First-principles data

cubic molybdenum(VI) oxide | PBEsol (remark: doubtful) | average DOS within approximately ±0.4 eV of the Fermi level 0.200 states/eV per atom
PbSb2O6-type calcium metaantimonate (P-31m), N(O) center, 16.7% N doping | r2SCAN+rVV10 | total magnetization of the cell 1 Bohr magnetons | largest local magnetic moment (spin contribution) 0.617 Bohr magnetons
Hg2ZnS2Se (P3m1) | PBE | K_0 51 GPa
AgIn (C2/m) | PBEsol | average DOS within approximately ±0.2 eV of the Fermi level 0.334 states/eV per atom | ⟨v_F⟩ 11.84 10⁵ m/s
GeBiScTe4, neutral V(Sc) center in a sheet, 28-atom host supercell | LDA (remark: doubtful: the cell, or its vacuum, may be too small for this result) | electron work function 5.6 eV
monoclinic zirconium dioxide (P21/c), (0 1 0) surface, 7.9 Å thick | PBE0@PBE | CBM depth below vacuum 1.0 eV; vs experiment: ZrO2 (phase not stated): electron affinity 2.07 eV
MgO (Fm-3m) | r2SCAN | ρ_calc 3.602 g/cm3 | average nearest-neighbor distance around Mg (CN = 6) 2.102 Å; vs experiment: density 3570 kg/m³ (323 to 373 K)
TiMoC (P3m1) | PBEsol (remark: doubtful: it includes the strain energy of another functional's geometry) | ΔE_f -0.5 eV atom⁻¹